TM predicts that a 2D sheet of HfSn3S4Se4 (space group #8) (1 layer) has an IP of 6.28 eV.